DFT results

Hf3N4 (C2/m) by r2SCAN meta-GGA → VRH shear modulus G 133.4 GPa, polycrystalline Young's modulus (Hill) 331.5 GPa, νH 0.243, longitudinal sound velocity vl (polycrystalline) 6.033 km/s, aggregate shear-wave velocity VS 3.517 km/s
Sn2Si5Ge (Pm) by PET-OMAD-S (machine-learned potential) → VRH shear modulus G 35.12 GPa, polycrystalline Young's modulus (Hill) 89.63 GPa, maximum zone-centre vibrational frequency of the computational cell 442.9 cm-1, alloy formation enthalpy from the R3m parent compounds SnGe3 and SnSi3 7.314 meV/atom, νH 0.276, Vickers hardness (empirical model) 5.303 GPa
CaGe4O9 (C2) by DFT (PBEsol) → VRH shear modulus G 43.40 GPa, polycrystalline Young's modulus (Hill) 116.1 GPa, νH 0.338, longitudinal sound velocity vl (polycrystalline) 6.168 km/s, aggregate shear-wave velocity VS 3.054 km/s
BaZnPH (P3m1) by MACE-MPA-0+D3(BJ) (machine-learned potential) → VRH shear modulus G 36.08 GPa, polycrystalline Young's modulus (Hill) 89.61 GPa, C11 120.1 GPa, C12 46.75 GPa, C13 31.43 GPa, C33 77.91 GPa